According to PBE, O substituting for C (O_C) in CMoTi [P3m1] (25% O doping) has an average DOS within approximately ±0.4 eV of the Fermi level of 0.501 states/eV per atom.